First-principles data

1. amorphous In-Ga oxide (In:Ga = 1:1), metal atom (of those within 4 Å) whose 1s level changes most at an O vacancy (charge +2): HSE06 ΔSCF on r²SCAN geometries (remark: not checked against measurements; a learned potential made the glass; some sites aren't minima in HSE06; some sites include a lasting rearrangement of the glass) 1-sigma scatter of the In 3d core-electron binding energy shift (ΔCEBE) across 27 sites where the atom concerned is indium 0.39 eV
2. a-InZnO (In:Zn = 2:1), metal atom (of those within 4 Å) whose 1s level changes most at interstitial H (charge +1): r²SCAN ΔSCF (remark: not checked against measurements; a learned potential made the glass; some sites include a lasting rearrangement of the glass) 1-sigma scatter of the In 3d core-electron binding energy shift (ΔCEBE) across 18 sites where the atom concerned is indium 0.21 eV